Calculated properties

formula & symmetry & case & functional & remark & result \\
\hline
Li₂TiO₃ & C2/c & -2.4% biaxial strain parallel to (001) & CHGNet 0.3.0 (machine-learned potential) & - & volume 8.6 A^3/atom \\
AlB₆P₇ & Fmm2 & - & vdW-DF & - & average DOS within approximately ±0.4 eV of the Fermi level 0.067 states/eV per atom \\
CoNiGe₂ & P2₁ & - & GGA-PBEsol & - & ⟨dNN⟩ (Ni site, 13-fold coordination) 2.635 angstrom \\
MnVC₂ & P6̄m2 & under uniaxial strain of -1% in the [0001] direction & GGA-PBE & - & calculated band gap Eg 0.00 eV \\
CoCu & Pmmn & - & EAM (force field) & - & frequency of the lowest Γ-point optical mode (negative values denote imaginary frequencies) 120.3 cm^-1 \\
MgAgAs-type TiPtGe & - & - & r²SCAN & without LO-TO splitting & highest-frequency Γ mode without LO–TO splitting 248 cm^-1 \\
GdScIr₄ & F4̄3m & - & r²SCAN & - & magnetic moment per atom 1.17 μB/atom \\
Ca₂GeO₄ & Pbam & - & MACE-MPA-0 (machine-learned potential) & without LO-TO splitting & highest-frequency Γ mode without LO–TO splitting 616 cm^-1 \\
GeC3O8 & C2 & - & DFT-LDA & - & direction-averaged hole mass mh (harmonic mean) 2.021 m_e \\
W₂MoSi₆ & C222 & under uniaxial strain of -1.5% in the [001] direction & GGA-PBEsol & - & unit cell dimension a 4.599 angstrom; b 7.975 angstrom; c lattice constant 6.498 angstrom; density ρ 8.810 g/cc; mean NN distance 2.532 angstrom; minimum first-shell distance around Si 2.525 angstrom \\
AuAgPdSn & P3m1 & - & GGA-PBE & doubtful: it includes the strain energy of another functional's geometry & ΔEf 0.09 eV per atom \\
Bi₂Se & P3̄m1 & under uniaxial strain of +3.6% in the [112̄0] direction & PBE+D3(BJ) & - & σ (uniaxial, tension positive) 1.223 GPa \\
KLaRu₂O₆ & Amm2 & +3.6% biaxial strain parallel to (001) & MACE-MPA-0 (machine-learned potential) & - & E_strain 25.86 meV per atom; ⟨σ∥⟩ (tension positive) 9.076 GPa \\
BaSrHf₂O₆ & P4/mmm & - & PET-MAD-S 1.6 (machine-learned potential) & - & volume 14.2 A^3/atom \\
Zr₂TiPtSi₄ & Pm & -3% biaxial strain parallel to (001) & GGA-PBEsol & doubtful: the average over energy may be far from the value at the Fermi level itself, and can even change the other way & average DOS within approximately ±0.2 eV of the Fermi level 0.469 states/eV per atom \\
MoTe₂ & - & two-dimensional crystal, strained +0.8% along both in-plane axes & GGA-PBE & - & average DOS within approximately ±0.2 eV of the Fermi level 0.237 states/eV per atom \\
SnPbZrNbO₆ & Imm2 & under uniaxial strain of -1.5% in the [100] direction & GGA-PBEsol & - & average DOS within approximately ±0.2 eV of the Fermi level 0.260 states/eV per atom; E_strain 0.909 meV per atom; σ (uniaxial, tension positive) -1.073 GPa \\
BaSnS₂ & R3̄m & fixed PbSnS₂ cell & GGA-PBE & without LO-TO splitting & highest-frequency Γ mode without LO–TO splitting 256 cm^-1 \\
KNaMg₂As₂ & P4mm & +3% biaxial strain parallel to (100) & GGA-PBEsol & - & volume 25.9 A^3/atom \\
SnGeTe₂ & R3̄m & (0001) biaxial strain, ε∥ = +3.6%, ε⊥ = 0 & PBE0 & - & calculated smallest direct gap 1.217 eV \\
Fe₂SSe & P6̄m2 & - & r2SCAN+SOC & - & volume 13.3 A^3/atom \\
ZnHgSeTe & R3m & - & SevenNet-0 (machine-learned potential) & - & frequency of the lowest Γ-point optical mode (negative values denote imaginary frequencies) 19.77 cm^-1 \\
Sc2InGa2N5 & Immm & on the lattice of Sc2InAl2N5 & vdW-DF-cx & - & calculated smallest direct gap 1.518 eV \\
Mn₃Pd₃AsP₂ & P6̄ & - & DFT-LDA & - & average DOS within approximately ±0.2 eV of the Fermi level 0.819 states/eV per atom; spin polarization near EF -26.36 %; highest spin magnetic moment among all atomic sites 3.014 μB \\
SrPbSn₂O₆ & Pmn2₁ & - & HSE & - & calculated band gap Eg 2.29 eV \\
WVS₂Se₂ & P3m1 & (0001) biaxial strain, ε∥ = +2%, ε⊥ = 0 & SCAN & - & magnetic moment per atom 0.16 μB/atom \\
Rb₄WS₄ & P4̄3m & - & GGA-PBEsol & - & average DOS within approximately ±0.2 eV of the Fermi level 1.077 states/eV per atom \\
Mg₂Zn₄S₃Te₃ & P3m1 & - & GGA-PBE & doubtful: it includes the strain energy of another functional's geometry & ΔEf -0.78 eV per atom \\
ScZrVMn & Pmmm & applied [100]–[010] shear of +6.75% & GGA-PBE & not the ground state & average DOS within approximately ±0.2 eV of the Fermi level 1.228 states/eV per atom; mean Fermi velocity ⟨vF⟩ 2.345 10⁵ m/s; spin polarization near EF -48.35 %; highest spin magnetic moment among all atomic sites 2.686 μB; E_strain 10.08 meV per atom; σ_shear 2.834 GPa \\
KBiZr₂O₆ & P4/mmm & - & optB88-vdW & - & ΔEf -2.96 eV per atom \\
AgLaTiO4 & I4mm & - & r2SCAN+rVV10 & - & calculated band gap Eg 1.94 eV \\
ScIn₃B₃ & R3m & - & revPBE & - & average DOS within approximately ±0.2 eV of the Fermi level 0.395 states/eV per atom \\